First-principles data

Crystal & Space group & Case & Functional & Remark & Result \\
\hline
monoclinic HfO2 & P21/c & vacancy-tungsten pair (V(Hf)–W(Hf)), charge -1, spin 1/2, about C1 symmetry, nucleus: W with 7 O at 1.75 to 2.30 Å, part of the defect, 3.67 Å from the atom with the most spin & HSE & this charge is never the stable one & site spin magnetisation (Voronoi-cell integration) 0.000 electrons \\
non-crystalline InGaZnO4 & - & In atom (bonded to 5 O; to 6 O without the defect; 2.81 Å from the defect) at an O vacancy with one H 2.6 Å away (charge -1; as H on metal; the missing O was bonded to 1 In, 1 Ga and 1 Zn; the metals nearest to the vacant site are In at 1.5 Å, Ga at 1.6 Å, Ga at 2.6 Å, Ga at 3.5 Å and Ga at 3.6 Å) & r²SCAN & such values missed their lab check, which had only other elements; a learned potential made the glass; the structure isn't a minimum in HSE06; metals trap two of the electrons, and in HSE06 such forms are almost never as stable as charge +1 & quadrupole coupling constant C_Q of ¹¹⁵In 311 MHz; asymmetry ηQ of the quadrupole coupling tensor 0.22 \\
gas-phase conversion of SnHCl to SnH2 via protonolysis by H2 with release of HCl & - & - & CCSD(T)//ωB97X-D3(BJ) & - & ΔHr(T = 298 K) 122.2 kJ mol⁻¹ \\
GaN & - & phosphorus-boron pair (P(N)–B(Ga)), charge +1, spin 1/2, about Cs symmetry, nucleus: Ga with 3 N at 1.92 to 1.93 Å and 1 P at 2.26 Å, 2.26 Å from the atom with the most spin & PBEsol on HSE06 geometries & this charge is never the stable one & nuclear quadrupole coupling constant (NQCC) of gallium-69 9.77 MHz; site spin magnetisation (Voronoi-cell integration) 0.008 electrons \\